Calculated properties

formula, symmetry, method, remark, result
cesium hexachlorocerate(IV), "P-3m1, no. 164", r2SCAN+rVV10, -, Δa/a (%) per 1% ΔV/V 0.30; Δc/c0 in percent at a ΔV/V0 of 1% 0.39
alpha-strontium metatantalate, -, r2SCAN, -, Δa/a (%) per 1% ΔV/V 0.34; Δb/b (%) per 1% ΔV/V 0.28; Δc/c0 in percent at a ΔV/V0 of 1% 0.38
Ni3Sn4, "C2/m, no. 12", r2SCAN, -, Δa/a (%) per 1% ΔV/V 0.35; Δb/b (%) per 1% ΔV/V 0.32; Δc/c0 in percent at a ΔV/V0 of 1% 0.29
In2AsP, P-4m2, r2SCAN+rVV10, -, Δa/a (%) per 1% ΔV/V 0.34; Δc/c0 in percent at a ΔV/V0 of 1% 0.33
BaCuTeF, "P4/nmm, no. 129", r2SCAN, -, Δa/a (%) per 1% ΔV/V 0.21; Δc/c0 in percent at a ΔV/V0 of 1% 0.57
Lu3BiO3, "C2/m, no. 12", r2SCAN, -, Δa/a (%) per 1% ΔV/V 0.36; Δb/b (%) per 1% ΔV/V 0.19; Δc/c0 in percent at a ΔV/V0 of 1% 0.41
MnNiAs, "P-62m, no. 189", r2SCAN, -, Δa/a (%) per 1% ΔV/V 0.31; Δc/c0 in percent at a ΔV/V0 of 1% 0.38
CaZn2, "P6_3/mmc, no. 194", r2SCAN, -, Δa/a (%) per 1% ΔV/V 0.35; Δc/c0 in percent at a ΔV/V0 of 1% 0.31
hexagonal lanthana, -, r2SCAN, -, Δa/a (%) per 1% ΔV/V 0.18; Δc/c0 in percent at a ΔV/V0 of 1% 0.64
orthorhombic potassium cadmium fluoride, "Pnma, no. 62", r2SCAN, -, Δa/a (%) per 1% ΔV/V 0.28; Δb/b (%) per 1% ΔV/V 0.35; Δc/c0 in percent at a ΔV/V0 of 1% 0.37
alpha-silicon nitride, "P31c, no. 159", r2SCAN, -, Δa/a (%) per 1% ΔV/V 0.34; Δc/c0 in percent at a ΔV/V0 of 1% 0.32
V3GeC, "Cmcm, no. 63", r2SCAN, -, Δa/a (%) per 1% ΔV/V 0.26; Δb/b (%) per 1% ΔV/V 0.52; Δc/c0 in percent at a ΔV/V0 of 1% 0.22
Y2Ru2Al, Immm, r2SCAN, -, Δa/a (%) per 1% ΔV/V 0.43; Δb/b (%) per 1% ΔV/V 0.12; Δc/c0 in percent at a ΔV/V0 of 1% 0.45
MgSnBi2, "I-42d, no. 122", r2SCAN+rVV10, -, Δa/a (%) per 1% ΔV/V 0.34; Δc/c0 in percent at a ΔV/V0 of 1% 0.31
Se2S, "C2, no. 5", r2SCAN+rVV10, -, Δa/a (%) per 1% ΔV/V 0.47; Δb/b (%) per 1% ΔV/V 0.59; Δc/c0 in percent at a ΔV/V0 of 1% -0.07
SrNi2Sb2, "I4/mmm, no. 139", r2SCAN, -, Δa/a (%) per 1% ΔV/V 0.28; Δc/c0 in percent at a ΔV/V0 of 1% 0.44
Dy6FeTe2, "P-62m, no. 189", r2SCAN+rVV10, -, Δa/a (%) per 1% ΔV/V 0.28; Δc/c0 in percent at a ΔV/V0 of 1% 0.43
CsO2, C2/m, r2SCAN, -, Δa/a (%) per 1% ΔV/V 0.29; Δb/b (%) per 1% ΔV/V 0.52; Δc/c0 in percent at a ΔV/V0 of 1% 0.17
AgHg2GaS4, "I-42m, no. 121", r2SCAN, -, Δa/a (%) per 1% ΔV/V 0.30; Δc/c0 in percent at a ΔV/V0 of 1% 0.41
CaRh6As4, "P-6m2, no. 187", r2SCAN, -, Δa/a (%) per 1% ΔV/V 0.31; Δc/c0 in percent at a ΔV/V0 of 1% 0.38
CrRhAs, P-62m, r2SCAN, -, Δa/a (%) per 1% ΔV/V 0.29; Δc/c0 in percent at a ΔV/V0 of 1% 0.43
CaNi2Si, P63/mmc, r2SCAN, -, Δa/a (%) per 1% ΔV/V 0.22; Δc/c0 in percent at a ΔV/V0 of 1% 0.56
shandite-type Ni3Sn2S2, -, r2SCAN, -, Δa/a (%) per 1% ΔV/V 0.41; Δc/c0 in percent at a ΔV/V0 of 1% 0.18
Ba3Bi2O6, I4/mmm, r2SCAN, -, Δa/a (%) per 1% ΔV/V 0.30; Δc/c0 in percent at a ΔV/V0 of 1% 0.40
ordered Mg0.5Hg0.5O, "R-3m, no. 166", r2SCAN, -, Δa/a (%) per 1% ΔV/V 0.45; Δc/c0 in percent at a ΔV/V0 of 1% 0.11
Gd3BiO3, C2/m, r2SCAN, -, Δa/a (%) per 1% ΔV/V 0.39; Δb/b (%) per 1% ΔV/V 0.19; Δc/c0 in percent at a ΔV/V0 of 1% 0.41
CaNiP2O7, "P-1, no. 2", r2SCAN+U, -, Δa/a (%) per 1% ΔV/V 0.17; Δb/b (%) per 1% ΔV/V 0.19; Δc/c0 in percent at a ΔV/V0 of 1% 0.68
Ba(O2)5, "P4/mcc, no. 124", r2SCAN+rVV10, "In frozen waves, with the same functional and other k-points, the mode nearest to the one at 5 cm⁻¹ lies at 16, so that frequency is doubtful", Δa/a (%) per 1% ΔV/V 0.35; Δc/c0 in percent at a ΔV/V0 of 1% 0.30
Sr3GeO, Pnma, r2SCAN+rVV10, -, Δa/a (%) per 1% ΔV/V 0.37; Δb/b (%) per 1% ΔV/V 0.34; Δc/c0 in percent at a ΔV/V0 of 1% 0.29
VAs, Cmcm, r2SCAN, -, Δa/a (%) per 1% ΔV/V 0.38; Δb/b (%) per 1% ΔV/V 0.54; Δc/c0 in percent at a ΔV/V0 of 1% 0.08
Bi2CoMnO6, "C2/c, no. 15", r2SCAN+U, -, Δa/a (%) per 1% ΔV/V 0.38; Δb/b (%) per 1% ΔV/V 0.44; Δc/c0 in percent at a ΔV/V0 of 1% 0.22
ordered Hf0.5Zr0.5O2, "Cmmm, no. 65", r2SCAN, -, Δa/a (%) per 1% ΔV/V 0.39; Δb/b (%) per 1% ΔV/V 0.41; Δc/c0 in percent at a ΔV/V0 of 1% 0.20